Calculated properties

alpha-cristobalite SiO2 (101) surface carrying 4.9 × 10¹⁴ single silanols/cm², band of the O-H stretch of weakly hydrogen-bonded OH bonded to Si (the lower in wavenumber of 2 such; one mode per cell) at the reacting site after the step O-MoOCl3* + H → O-MoOCl2* + HCl (earlier: MoOCl4 binds at O-H and loses Cl as HCl), simulation cell of 1.6 nm² | DFT-PBEsol (remark: not checked against measurements; the product may have lower forms) | per-cell infrared absorption intensity for light polarized normal to the surface 160 km/mol